Calculated properties

r2SCAN ΔSCF on r2SCAN+rVV10 geometries run on bare w-ZnO(10-10), surface Zn atom (bonded to 3 O, and to O of the adsorbate; level with the adsorbate-free surface's top heavy atom; Zn-O 1.90 to 1.99 Å, Zn-adsorbate O 1.98 Å) beside reacted HCOOH (split into CHO2 (on Zn) and H (on O)), adsorbed at an areal density of 0.75/nm² (remark: its calibration, in a metal, may not carry over; other products may be lower) finished: Zn 2p3/2 binding energy (referenced to the vacuum level of the adsorbate-free surface, calibrated to one measured line) = 1026.12 eV